Computed values

## MgO(100) after 2.8 per nm² O-to-2 F replacements on the bare surface, recoil ejection of MgF4 from the surface, kick along the outward normal to the group MgF4 as a whole with ligands that it shared with its neighbours, which has 4 F-Mg bonds to the surface and whose Mg is outermost, 1.41 nm² cell at 0 K, one trajectory after a recoil of 17.76 eV
r2SCAN molecular dynamics results
remark: the fragment may still share charge with the slab where its flight was stopped
kinetic energy of the MgF4 along the normal (at 8.98 fs): 15.86 eV
kinetic energy of the MgF4 along the normal (at 19.59 fs): 12.92 eV
kinetic energy of the MgF4 along the normal (at 28.74 fs): 10.98 eV
kinetic energy of the MgF4 along the normal (at 40.22 fs): 9.21 eV
kinetic energy of the MgF4 along the normal (at 54.34 fs): 7.72 eV